In2O3 in non-crystalline form, reaction In-O + NH3 → In-NH2 + H-O of one molecule with one In-O bond, at one 2.24 Å bond picked as typical, with the attacked In bonded to 6 O, and the leaving O to 4 In at angles of 99°, 100° and 103° to the bond by rev-vdW-DF2 on r2SCAN+rVV10 geometries (remark: barely checked against measurements; a learned potential made the glass; other bonds change too; probably about 0.2 eV too low, to judge by coupled cluster on molecules; the search is unsure in glasses with a metal; includes the molecule's move from another atom, where it may react more easily; the attacked bond doesn't fully break) => activation barrier (from the molecule's lowest state beside the bond) 0.98 eV
fluorinated wurtzite ZnO(10-10), with 11.9 F per nm², ligand transfer F* + SiHCl3 → Cl* + SiHFCl2, which hands Cl to a top Zn atom (originally bonded to 4 F and 1 O), 1.34 nm² cell by rev-vdW-DF2//r2SCAN+rVV10 (remark: r2SCAN+rVV10 missed its lab check on barriers; a higher saddle may lie on the way; the saddle covers only a later part of the step; the surface is metastable, as it has a lower form) => activation barrier (from the adsorbed state) 0.68 eV, transition-state energy (relative to the separated reactants) 0.30 eV
amorphous Hf2Si2O5N2, reaction Si-N + HCl → Si-Cl + H-N of one molecule with one Si-N bond, at the bond with the lowest transition state found by r2SCAN+rVV10 (remark: barely checked against measurements; a learned potential made the glass; probably about 0.2 eV too low, to judge by coupled cluster on molecules; the search is unsure in glasses with a metal; the molecule may have easier ways to react; the attacked bond doesn't fully break; includes the molecule's move from another atom, where it may react more easily) => activation barrier (from the molecule's lowest state beside the bond) 0.55 eV
GaAs(110) clean surface, reaction PH3(g) → PH2* + H* (dissociative adsorption; PH2 goes to the Ga atom and H to the Sb atom) at two bonded surface atoms (bare Ga and bare Sb), 1.35 nm² cell by rev-vdW-DF2//r2SCAN+rVV10 (remark: r2SCAN+rVV10 missed its lab check on barriers) => activation barrier (from the adsorbed state) 1.35 eV, transition-state energy (relative to the separated reactants) 0.71 eV, reverse barrier 0.54 eV
Al3O3N in non-crystalline form, reaction Al-N + NH3 → Al-NH2 + H-N of one molecule with one Al-N bond, at the bond with the lowest transition state found by r2SCAN on r2SCAN+rVV10 geometries (remark: barely checked against measurements; a learned potential made the glass; probably about 0.2 eV too low, to judge by coupled cluster on molecules; the search is unsure in glasses with a metal; the molecule may have easier ways to react; includes the molecule's move from another atom, where it may react more easily) => activation barrier (from the molecule's lowest state beside the bond) 0.03 eV
β2(2×4) reconstruction of otherwise bare GaAs(001), reaction Al(CH3)2* → AlCH3* + CH3* (decomposition of an adsorbed fragment; the group's CH3 moves to a surface Ga atom that is two bonds from its site, and its Al atom bonds to a surface As atom that is bonded to its site) at a threefold atom at the trench's edge and the dimer atom that it bears (Ga-CH3 and As-Al(CH3)2), 2.55 nm² cell by HSE06-D3(BJ)//r2SCAN+rVV10 (remark: r2SCAN+rVV10 missed its lab check on barriers; the surface rearranged as it relaxed) => activation barrier 1.12 eV, reverse barrier 0.57 eV
H-terminated Ge(001)-(2×1) except at the reaction site, reaction CH2CH(CH3)2* → H* + CH2C(CH3)2(g) (β-hydride elimination; the group's β H atom goes to the Ge atom that bore the alkyl) at the two atoms of one dimer (Ge-CH2CH(CH3)2 and Ge-H), 2.56 nm² cell by RPBE//r2SCAN+rVV10 (remark: not checked against measurements) => activation barrier 2.70 eV, reverse barrier (from the adsorbed products) 1.97 eV
clean AlN(0001) (2×2) Al-adatom surface, reaction AsH3(g) → AsH2* + H* (dissociative adsorption; AsH2 goes to the Al rest atom and H to the Al adatom) at an adatom and the nearest rest atom (bare Al and bare Al), 1.00 nm² cell by RPBE//r2SCAN+rVV10 (remark: r2SCAN+rVV10 missed its lab check on barriers; one fragment hasn't reached its own site) => activation barrier (from the adsorbed state) 0.51 eV, transition-state energy (relative to the separated reactants) 0.05 eV
a-Si2N2O slab carrying 1.7 NH2, 3.4 OH and 3.4 NH per nm² of surface, etch step (*N)(*O)2Si(NH2) + HF(g) + HF(g) → (*N)(*O)2SiF + HF(g) + NH3(g) (HF replacing NH2, with a second HF as the proton's relay), at the Si that starts bonded to O at 1.63, O at 1.64, N at 1.71 and N at 1.72 Å, whose 1.71 Å bond breaks, 1.18 nm² cell by r2SCAN+rVV10 (remark: this method missed its lab check on barriers; a higher saddle may lie on the way; its edge-sharing tetrahedra may be unusually reactive; one patch of a glass that a learned potential made; one site of one small amorphous model; the saddle covers only a later part of the step; the surface is metastable, as it has a lower form) => activation barrier (from the adsorbed state) 0.38 eV, transition-state energy (relative to the separated reactants) -1.44 eV, overall barrier (largest rise from any state to a later one, desorption included) 1.15 eV
α-cristobalite SiO2(101) with 4.9 single silanols per nm², etch step (*O)3Si(NH2) + HF(g) + H2O(g) → (*O)2SiF(NH2) + *OH + H2O(g) (HF breaking the Si-O back bond, with H2O as the proton's relay), 1.63 nm² cell by RPBE//r2SCAN+rVV10 (remark: r2SCAN+rVV10 missed its lab check on barriers; a proton is already shared or passed in the adsorbed state; other bonds change too) => activation barrier (from the adsorbed state) 1.66 eV
otherwise clean Si(001)-2×1, with one Ge atom in the nearest like top site that isn't bonded to the site, reaction SiH2Cl* → SiH2* + Cl* (decomposition of an adsorbed fragment; the group's Cl moves to a surface Si atom that is three or more bonds from its site, and its Si atom bonds to a surface Si atom that is two bonds from its site) at the two atoms of one dimer (Si-SiH2Cl and Si-Cl), 2.36 nm² cell by RPBE//r2SCAN+rVV10 (remark: r2SCAN+rVV10 missed its lab check on barriers; a state with two lone dangling bonds may have a lower, spin-polarized form; the reference surface relaxed to a lower form) => activation barrier 0.69 eV, reverse barrier 0.97 eV
hydroxylated monoclinic HfO2(-111), with 2.3 terminal OH and 2.3 bridging OH per nm², reaction O-H* + Mn(iPr-amd)2 → O-Mn(iPr-amd)* + HiPr-amd (first ligand exchange; iPr-amd = N,N'-diisopropylacetamidinato), 1.31 nm² cell by HSE06-D3(BJ)//r2SCAN+rVV10 (remark: r2SCAN+rVV10 missed its lab check on barriers; a barrierless path may exist; crowded by its periodic images) => activation barrier (from the adsorbed state) 0.40 eV, transition-state energy (relative to the separated reactants) -1.92 eV, reverse barrier (from the adsorbed products) 0.32 eV
AlAs(110) clean surface, reaction Te (adatom) + As (top layer) → Te (top layer) + As (adatom) (an adatom's exchange into the top layer), 1.36 nm² cell by r2SCAN+rVV10 (remark: not checked against measurements) => activation barrier 0.82 eV, reverse barrier 0.60 eV
β-Si3N4(0001) surface with 6.0 NH2/nm² and 6.0 NH/nm², reaction N-Ta(NH2)2(NMe2)2* + NH3 → N-Ta(NH2)3(NMe2)* + HNMe2 (co-reactant's ligand exchange; following N-H* + Ta(NMe2)5 → N-Ta(NMe2)4* + HNMe2 and then N-Ta(NMe2)4* + NH3 → N-Ta(NH2)(NMe2)3* + HNMe2 and then N-Ta(NH2)(NMe2)3* + NH3 → N-Ta(NH2)2(NMe2)2* + HNMe2; the grafted Ta is bonded to one NH of the surface), 1.50 nm² cell by HSE06-D3(BJ)//r2SCAN+rVV10 (remark: r2SCAN+rVV10 missed its lab check on barriers) => activation barrier (from the adsorbed state) 0.92 eV, transition-state energy (relative to the separated reactants) 0.48 eV, reverse barrier (from the adsorbed products) 0.29 eV
clean (100) surface of NiO, ligand transfer O* + Hacac → O-H* + acac*, which hands acac to a top Ni atom (originally bonded to 5 O), 1.38 nm² cell by r2SCAN+rVV10 (remark: not checked against measurements; no saddle was found; the barrier from the intact adsorbed state is unknown) => activation barrier (from the start of the path) 0.00 eV
hydroxylated α-Al2O3(0001) slab carrying 15.3 bridging OH groups per square nanometre, reaction O-H* + Zr(MeCp)2Me(OMe) → O-Zr(MeCp)2(OMe)* + CH4 (first ligand exchange), 1.37 nm² cell by HSE06-D3(BJ)//r2SCAN+rVV10 (remark: r2SCAN+rVV10 missed its lab check on barriers; a higher saddle may lie on the way; a lower path may exist; crowded by its periodic images) => activation barrier (from the adsorbed state) 1.62 eV, transition-state energy (relative to the separated reactants) 0.49 eV, reverse barrier (from the adsorbed products) 2.77 eV, overall barrier (largest rise from any state to a later one, desorption included) 1.62 eV
hydroxylated m-ZrO2(001) surface with 7.5 nm⁻² of bridging OH, reaction O-Zr(NMe2)3* + H2O → O-Zr(NMe2)2(OH)* + HNMe2 (co-reactant's ligand exchange; following O-H* + Zr(NMe2)4 → O-Zr(NMe2)3* + HNMe2; the grafted Zr is bonded to two O and one OH of the surface), 1.07 nm² cell by r2SCAN+rVV10 (remark: this method missed its lab check on barriers; a higher saddle may lie on the way; a lower path may exist; the barrier may be largely the molecule's release from another site) => activation barrier (from the adsorbed state) 0.66 eV, transition-state energy (relative to the separated reactants) -0.33 eV, reverse barrier (from the adsorbed products) 1.14 eV
CH3-passivated Si(111) with one CH3 per outermost Si atom, etch step (*Si)3Si(CH3) + HF(g) + HF(g) → (*Si)3SiF + CH4(g) + HF(g) (HF replacing CH3, with a second HF as the proton's relay), 1.15 nm² cell by HSE06-D3(BJ)//r2SCAN+rVV10 with a CCSD(T) cluster correction (remark: r2SCAN+rVV10 missed its lab check on barriers; a lower path may exist) => activation barrier (from the adsorbed state) 2.55 eV, transition-state energy (relative to the separated reactants) 2.14 eV, reverse barrier (from the adsorbed products) 3.89 eV
LaCl3(10-10), ligand transfer Cl* + Zn(C2H5)2 → C2H5* + ZnCl(C2H5), which hands C2H5 to a top La atom (originally bonded to 8 Cl), 1.96 nm² cell by HSE06-D3(BJ)//r2SCAN+rVV10 (remark: r2SCAN+rVV10 missed its lab check on barriers; a lower path may exist) => activation barrier (from the adsorbed state) 1.24 eV, transition-state energy (relative to the separated reactants) 0.29 eV, reverse barrier (from the adsorbed products) 0.36 eV, overall barrier (largest rise from any state to a later one, desorption included) 1.97 eV
GeS2 in non-crystalline form, reaction Ge-S + NH3 → Ge-NH2 + H-S of one molecule with one Ge-S bond, at one 2.42 Å bond picked for a low product, with the attacked Ge bonded to 2 S, and the leaving S to 2 Ge at an angle of 89° to the bond by r2SCAN on r2SCAN+rVV10 geometries (remark: barely checked against measurements; a learned potential made the glass; probably about 0.2 eV too low, to judge by coupled cluster on molecules; the highest of 2 saddles) => activation barrier (from the molecule's lowest state beside the bond) 0.94 eV
otherwise bare InSb(110), reaction H2(g) + CH3* → H* + CH4(g) (exchange with a surface group; the molecule's H atom bonds to the surface group's C atom, and the rest of the molecule stays on the surface) at a surface In atom, a neighbouring Sb bears H, 1.80 nm² cell by r2SCAN+rVV10 (remark: not checked against measurements) => activation barrier (from the adsorbed state) 1.33 eV, transition-state energy (relative to the separated reactants) 1.25 eV, reverse barrier (from the adsorbed products) 1.61 eV, overall barrier (largest rise from any state to a later one, desorption included) 1.33 eV
amorphous AlOF (a-AlOF), ligand transfer F* + SiCl(CH3)3 → Cl* + SiF(CH3)3, which hands Cl to a top Al atom (originally bonded to 4 F and 2 O), 1.39 nm² cell by RPBE//r2SCAN+rVV10 (remark: r2SCAN+rVV10 missed its lab check on barriers; one site of one small amorphous model; the starting site has a lower form) => activation barrier (from the adsorbed state) 1.44 eV, transition-state energy (relative to the separated reactants) 1.70 eV, reverse barrier (from the adsorbed products) 1.88 eV
bare m-WO3(001), reaction AlMe3 → AlMe2* + Me* (dissociative adsorption), 1.08 nm² cell by rev-vdW-DF2//r2SCAN+rVV10 (remark: r2SCAN+rVV10 missed its lab check on barriers; charge probably enters the slab's conduction band, so it's sensitive to the k-mesh and method) => activation barrier (from the adsorbed state) 0.69 eV, overall barrier (largest rise from any state to a later one) 0.69 eV
ZnF2(110), ligand transfer F* + SiBr4 → Br* + SiFBr3, which hands Br to a top Zn atom (originally bonded to 5 F), 1.65 nm² cell by ωB97M-V//r2SCAN+rVV10 (remark: r2SCAN+rVV10 missed its lab check on barriers) => activation barrier (from the adsorbed state) 0.63 eV, transition-state energy (relative to the separated reactants) -0.23 eV, reverse barrier (from the adsorbed products) 1.12 eV